DFT results

Compound; Space group; Case; Functional; Remark; Result
Mg2AlNO2; Cmc2_1; -; DFT (r2SCAN); -; volume per atom 11 Å3/atom
8H-zinc sulfide; P6_3mc; under biaxial strain of +1.6% in the (11-20) plane; DFT (r2SCAN); -; "E_strain 4.404 meV/atom; avg. in-plane stress (+ = tension) 2.242 GPa"
NaRb2TlI6; R-3; -; SevenNet-0 (machine-learned potential); without LO-TO splitting; highest phonon wavenumber at q = 0 (without LO–TO splitting) 105 1/cm
La2YCuO6; P2/m; -; MS-PBEl; -; volume per atom 14 Å3/atom
Ru4PtAl5; P4/mmm; -; r2SCAN-L; -; density of states within about 0.2 eV of the Fermi energy 0.628 states/eV per atom
MgZn2In2O6; R3m; under biaxial strain of -2% in the (11-20) plane; optPBE-vdW; -; theoretical band gap 1.2 eV
BaAgGe3; I4mm; -; DFT (r2SCAN); -; volume per atom 23 Å3/atom
In2SbSe; P4/mmm; on the lattice of In2SbTe; PET-OMAD-S (machine-learned potential); -; frequency of the lowest Γ-point optical mode (negative values denote imaginary frequencies) -39.81 1/cm
MgPt6Ag; Fm-3m; -; hybrid DFT (HSE06); -; bulk modulus 212 GPa
LiLuC2O6; R-3; uniaxial strain ε = +0.8% along [0001]; CAM-B3LYP; -; theoretical direct gap Eg,dir 10.50 eV
Y2ZnGa; Amm2; -; DFT (PBEsol); -; frequency of the lowest Γ-point optical mode (negative values denote imaginary frequencies) 108.0 1/cm
WAl3; Pm-3m; with the lattice vectors of TiAl3; DFT-LDA; -; "density of states within about 0.2 eV of the Fermi energy 0.792 states/eV per atom; average electron speed at the Fermi level 4.030 10⁵ m/s"
InSiO3; P-31m; -; PBEsol+D3(BJ); -; E_f -2.0 eV/atom
Al2HfN2; R-3m; -; BEEF-vdW; without LO-TO splitting; highest phonon wavenumber at q = 0 (without LO–TO splitting) 489 1/cm
Mg6GeO8; Fm-3m; at 3 gigapascals; DFT (r2SCAN); -; "unit-cell edge length a 8.319 Å; density 3.997 g cm⁻³; average nearest-neighbor distance 1.998 Å; min. O–1NN distance 1.904 Å; longest O bond length in the first coordination shell 2.087 Å; volumetric change -1.850 %"
D019 WCo3; P6_3/mmc; under biaxial strain of -2% in the (0001) plane; DFT (PBEsol); -; "density of states within about 0.2 eV of the Fermi energy 0.816 states/eV per atom; spin polarization near the Fermi level 0.24 %; maximum local spin moment 0.265 μ_B; E_strain 19.23 meV/atom; avg. in-plane stress (+ = tension) -14.27 GPa"